La₆Co₂In [C2/m]
functional: DFT-r2SCAN
In 5s PDOS per atom integrated over occupied states: 1.3
centroid of the occupied In 5s PDOS (E_F = 0): -5.18 eV
In 5p PDOS per atom integrated over occupied states: 2.2
centroid of the occupied In 5p PDOS (E_F = 0): -1.12 eV

ScPSe₂S₂ [P1̄]
functional: r2SCAN+rVV10
Sc 3d PDOS per atom integrated over occupied states: 1.6
occupied Sc 3d band center relative to the valence band maximum: -2.59 eV
P 3p PDOS per atom integrated over occupied states: 2.9
Se 4p PDOS per atom integrated over occupied states: 4.4
occupied Se 4p band center relative to the valence band maximum: -2.33 eV
S 3p PDOS per atom integrated over occupied states: 4.6

SrPb₂(BO₃)₂ [P3̄]
functional: r2SCAN+rVV10
O 2p PDOS per atom integrated over occupied states: 5.0
occupied O 2p band center relative to the valence band maximum: -2.54 eV

Sc2Rh3Sn [P-3m1]
functional: DFT-r2SCAN
Sn 5p PDOS per atom integrated over occupied states: 2.9
centroid of the occupied Sn 5p PDOS (E_F = 0): -4.11 eV

LaPd₈Al₄ [I4/mmm]
functional: DFT-r2SCAN
La 5d PDOS per atom integrated over occupied states: 2.1
centroid of the occupied La 5d PDOS (E_F = 0): -3.11 eV
La 4f PDOS per atom integrated over occupied states: 0.2
centroid of the occupied La 4f PDOS (E_F = 0): -2.40 eV
Pd 4d PDOS per atom integrated over occupied states: 9.3
centroid of the occupied Pd 4d PDOS (E_F = 0): -3.26 eV

La₃Pd₃Bi₄ [I4̄3d]
functional: r2SCAN+rVV10
Bi 6s PDOS per atom integrated over occupied states: 1.7
centroid of the occupied Bi 6s PDOS (E_F = 0): -10.70 eV
Bi 6p PDOS per atom integrated over occupied states: 3.4
centroid of the occupied Bi 6p PDOS (E_F = 0): -2.25 eV

MnCoNiZn [F4̄3m]
functional: DFT-r2SCAN
Mn 3d PDOS per atom integrated over occupied states: 5.8
centroid of the occupied Mn 3d PDOS (E_F = 0): -2.20 eV
Co 3d PDOS per atom integrated over occupied states: 8.0
centroid of the occupied Co 3d PDOS (E_F = 0): -1.65 eV
Ni 3d PDOS per atom integrated over occupied states: 8.9
centroid of the occupied Ni 3d PDOS (E_F = 0): -1.86 eV

Cs3AcTh2Te6 [C2/m]
functional: r2SCAN+rVV10
Cs 5p PDOS per atom integrated over occupied states: 6.0
centroid of the occupied Cs 5p PDOS (E_F = 0): -10.34 eV
Ac 6d PDOS per atom integrated over occupied states: 2.1
Ac 5f PDOS per atom integrated over occupied states: 0.4
centroid of the occupied Ac 5f PDOS (E_F = 0): -4.17 eV
Th 6d PDOS per atom integrated over occupied states: 2.6

Nd₅Mg₄₁ [I4/m]
functional: DFT-r2SCAN
Nd 5d PDOS per atom integrated over occupied states: 3.1
centroid of the occupied Nd 5d PDOS (E_F = 0): -1.18 eV

Ca₃YAl₈ [R3m]
functional: DFT-r2SCAN
Y 4d PDOS per atom integrated over occupied states: 2.3
centroid of the occupied Y 4d PDOS (E_F = 0): -1.87 eV
Al 3p PDOS per atom integrated over occupied states: 2.5
centroid of the occupied Al 3p PDOS (E_F = 0): -2.90 eV

Sr₄AgN [P2₁/c]
functional: DFT-r2SCAN
Ag 4d PDOS per atom integrated over occupied states: 9.9
centroid of the occupied Ag 4d PDOS (E_F = 0): -4.86 eV
N 2p PDOS per atom integrated over occupied states: 4.9
centroid of the occupied N 2p PDOS (E_F = 0): -1.93 eV

KPbIF2 [Cmcm]
functional: DFT-r2SCAN
K 3p PDOS per atom integrated over occupied states: 6.0
occupied K 3p band center relative to the valence band maximum: -12.00 eV
Pb 6s PDOS per atom integrated over occupied states: 1.9
occupied Pb 6s band center relative to the valence band maximum: -5.92 eV
Pb 6p PDOS per atom integrated over occupied states: 0.9
occupied Pb 6p band center relative to the valence band maximum: -3.38 eV

LiMnInCl₄ [P2₁/m]
functional: r2SCAN+U+rVV10
Mn 3d PDOS per atom integrated over occupied states: 5.2
occupied Mn 3d band center relative to the valence band maximum: -3.23 eV
In 5s PDOS per atom integrated over occupied states: 1.9
occupied In 5s band center relative to the valence band maximum: -1.72 eV
In 5p PDOS per atom integrated over occupied states: 0.8
Cl 3p PDOS per atom integrated over occupied states: 5.6

CsTlGeTe₃ [P1̄]
functional: r2SCAN+rVV10
Cs 5p PDOS per atom integrated over occupied states: 6.0
occupied Cs 5p band center relative to the valence band maximum: -8.35 eV
Tl 6s PDOS per atom integrated over occupied states: 1.9
occupied Tl 6s band center relative to the valence band maximum: -4.58 eV
Tl 6p PDOS per atom integrated over occupied states: 1.2
Ge 4s PDOS per atom integrated over occupied states: 1.4

C₁₀H₂₄AlN₃ [P1̄]
functional: r2SCAN+rVV10
N 2p PDOS per atom integrated over occupied states: 3.4
occupied N 2p band center relative to the valence band maximum: -4.47 eV
H 1s PDOS per atom integrated over occupied states: 0.7
occupied H 1s band center relative to the valence band maximum: -5.38 eV
Al 3p PDOS per atom integrated over occupied states: 1.1
occupied Al 3p band center relative to the valence band maximum: -2.45 eV

K₂HfGe₂O₇ [C2/c]
functional: DFT-r2SCAN
K 3p PDOS per atom integrated over occupied states: 6.0
occupied K 3p band center relative to the valence band maximum: -11.29 eV
Hf 5d PDOS per atom integrated over occupied states: 1.7
occupied Hf 5d band center relative to the valence band maximum: -2.75 eV
Ge 4s PDOS per atom integrated over occupied states: 0.5
occupied Ge 4s band center relative to the valence band maximum: -6.69 eV

BaMgPd [Pnma]
functional: DFT-r2SCAN
Ba 5p PDOS per atom integrated over occupied states: 6.0
centroid of the occupied Ba 5p PDOS (E_F = 0): -13.99 eV
Pd 4d PDOS per atom integrated over occupied states: 9.7
centroid of the occupied Pd 4d PDOS (E_F = 0): -2.86 eV

Pt₂RhSi [Fmmm]
functional: DFT-r2SCAN
Pt 5d PDOS per atom integrated over occupied states: 8.9
centroid of the occupied Pt 5d PDOS (E_F = 0): -3.93 eV
Rh 4d PDOS per atom integrated over occupied states: 8.3
centroid of the occupied Rh 4d PDOS (E_F = 0): -3.02 eV
Si 3p PDOS per atom integrated over occupied states: 2.6
centroid of the occupied Si 3p PDOS (E_F = 0): -5.43 eV

C9H4Cl3IO [P-1]
functional: r2SCAN+rVV10
I 5p PDOS per atom integrated over occupied states: 4.7
occupied I 5p band center relative to the valence band maximum: -2.34 eV
Cl 3p PDOS per atom integrated over occupied states: 5.0
occupied Cl 3p band center relative to the valence band maximum: -3.54 eV

La5Ni2Al3 [Cmcm]
functional: DFT-r2SCAN
La 5d PDOS per atom integrated over occupied states: 2.3
centroid of the occupied La 5d PDOS (E_F = 0): -1.57 eV
La 4f PDOS per atom integrated over occupied states: 0.2
centroid of the occupied La 4f PDOS (E_F = 0): -1.15 eV
Ni 3d PDOS per atom integrated over occupied states: 8.9
centroid of the occupied Ni 3d PDOS (E_F = 0): -2.05 eV

Bi₃B₆O₁₄ [P1]
functional: DFT-r2SCAN
Bi 6s PDOS per atom integrated over occupied states: 1.8
occupied Bi 6s band center relative to the valence band maximum: -8.35 eV
Bi 6p PDOS per atom integrated over occupied states: 1.3
occupied Bi 6p band center relative to the valence band maximum: -4.00 eV
B 2p PDOS per atom integrated over occupied states: 1.0
occupied B 2p band center relative to the valence band maximum: -5.86 eV

KSnMoF₆ [P3]
functional: r2SCAN+U
Mo 4d PDOS per atom integrated over occupied states: 3.9
occupied Mo 4d band center relative to the valence band maximum: -2.55 eV
F 2p PDOS per atom integrated over occupied states: 5.6
occupied F 2p band center relative to the valence band maximum: -4.30 eV

CsNaSnF₆ [Pbcn]
functional: DFT-r2SCAN
Cs 5p PDOS per atom integrated over occupied states: 6.0
occupied Cs 5p band center relative to the valence band maximum: -3.78 eV
Sn 5s PDOS per atom integrated over occupied states: 0.5
occupied Sn 5s band center relative to the valence band maximum: -4.89 eV
Sn 5p PDOS per atom integrated over occupied states: 0.7
occupied Sn 5p band center relative to the valence band maximum: -2.55 eV

Ca₂MgO₃ [P3̄m1]
functional: DFT-r2SCAN
O 2p PDOS per atom integrated over occupied states: 5.4
occupied O 2p band center relative to the valence band maximum: -1.32 eV